Al2SrSb2O7 (R32) by DFT (r2SCAN) -> hole polaron level depth (ε_pol − E_VBM) 1.49 eV, self-trapped hole (STH) binding energy 0.547 eV
Sn7TiO16 (Immm) by DFT (r2SCAN) -> hole polaron level depth (ε_pol − E_VBM) 1.37 eV, self-trapped hole (STH) binding energy 0.29 eV